Q: What does PBEsol give for Ni₂La₂GeSi [P-6m2]?
A: The density of states within about 0.2 eV of the Fermi level is 0.953 states/eV per atom, the shear modulus (Hill average) is 28.66 GPa, the Young's modulus (Hill average) is 78.29 GPa, the elastic constant C11 is 144.4 GPa, the elastic constant C12 is 100.2 GPa and the elastic constant C13 is 67.31 GPa.